CaMg<sub>2</sub>Ga (P4/nmm) was studied in DFT (r2SCAN), where its intraband plasma frequency equals 4.60 eV, its square root of the mean-square Fermi velocity equals 6.95 ×10⁵ m/s, its ρ<sub>0λ</sub> product equals 17.0 ×10⁻¹⁶ Ω m², its smallest principal plasma frequency equals 1.69 eV, its maximum plasma frequency equals 5.51 eV and its resistivity × MFP along the best axis equals 11.9 ×10⁻¹⁶ Ω m².

Y<sub>9</sub>In<sub>3</sub>N<sub>2</sub> (P-3m1) was studied in DFT (r2SCAN), where its nitrogen electric field gradient (V<sub>zz</sub>) equals 0.01 ×10²¹ V/m².

Within DFT (r2SCAN), LaPd<sub>2</sub>Al<sub>9</sub> (I4<sub>1</sub>/amd) is found to have a width of the hyperbolic region of 0.00 eV and a ⟨ε<sub>2</sub>^inter⟩ (800–2500 nm) of 69.

Within r2SCAN+rVV10, Ba<sub>3</sub>CeZrS<sub>6</sub> (R-3c) is found to have an absolute value of eQV_zz/h at the zirconium nucleus of 31.0 MHz, a maximum zirconium nuclear quadrupole resonance (NQR) frequency of 9.29 MHz, a sulfur electric field gradient (V<sub>zz</sub>) of -1.21 ×10²¹ V/m², an EFG asymmetry parameter η at the S site of 0.30, an absolute value of eQV_zz/h at the sulfur nucleus of 2.03 MHz and a maximum sulfur nuclear quadrupole resonance (NQR) frequency of 1.03 MHz.